compound	system	method	effective coordination number around O	mean bond length at O sites [Å]
tetragonal (P42/nmc) Hf0.5Zr0.5O2 with Y on 6.25% of the cation sites and compensating vacancies on 1.56% of the O sites	clamped to the polar phase's (111) plane at -1% biaxial strain, in its own lowest orientation, one quasi-random Hf15Zr15Y2O63 cell	r2SCAN+rVV10	3.4	2.151
calcium-doped Hf$_{0.5}$Zr$_{0.5}$O$_2$ in the polar Pca2_1 phase, Ca on 3.12% of cation sites with compensating V_O on 1.56% of O sites	in-plane cell vectors of the polar phase's (001) plane scaled by -1% biaxial strain, own orientation of lowest energy, one special quasi-random Zr$_{16}$Hf$_{15}$CaO$_{63}$ cell	r2SCAN+rVV10	3.4	2.129